## H-covered 4H-SiC(0001) with bilayer steps, apart from the reacting sites, reaction SiH3* + H* → SiH2* + H2(g) (elimination from an adsorbed fragment; the group's H leaves with the other site's H) at an atom of a step's edge and a top atom bonded to it (C-SiH3 and Si-H), 2.62 nm² cell
r2SCAN+rVV10 results
transition-state interatomic distance of the H–H bond made in the reaction: 0.91 Å
TS bond length of the shorter of the two Si–H bonds that are cleaved: 1.83 Å
R(Si-H) in the transition-state geometry, longer of the two bonds broken: 2.27 Å
lower bound on the imaginary vibrational wavenumber of the transition state: 998 cm⁻¹

## H-covered 2×2 AlN(0001) with adsorbed N adatoms, reaction H(g) + H* → H2(g) (abstraction by a radical) at a surface N adatom, 1.00 nm² cell
r2SCAN+rVV10 results
transition-state interatomic distance of the H–H bond made in the reaction: 0.81 Å
d(N–H) at the TS (bond cleaved): 1.51 Å
lower bound on the imaginary vibrational wavenumber of the transition state: 573 cm⁻¹